According to HSE06-D3(BJ)//r2SCAN+rVV10 with a CCSD(T) cluster correction, the reaction OH* + NH3 → NH2* + H2O (surface group's replacement) on α-cristobalite SiO2(101) with 4.9 single silanols per nm² (1.63 nm² cell) (remark: not checked against measurements) has a binding energy of the reactant to the surface (negative if bound) of -0.70 eV, an overall reaction energy ΔE (isolated reactants → isolated products) of 0.43 eV, an energy change on going from infinitely separated reactants to surface-bound products, before any desorb of -0.24 eV and an energy change on desorption of the product molecule (adsorbed → gas) of 0.66 eV.

According to r2SCAN+rVV10, the etch step (*Si)2(*SiH)SiH + CF3(g) → (*Si)2(*SiH)Si• + CHF3(g) (CF3• taking H) on H-Si(100) surface (2×1, 1 H on each dimer atom) (A_cell = 1.18 nm²) (remark: not checked against measurements) has an adsorption energy ΔE_ads of the unreacted species (more negative = more strongly bound) of -0.17 eV, an overall reaction energy (isolated reactants to isolated products) of -1.13 eV, a final-state energy relative to the separated reactants (products still adsorbed) of -1.34 eV and an energy required to desorb the volatile reaction product of 0.21 eV.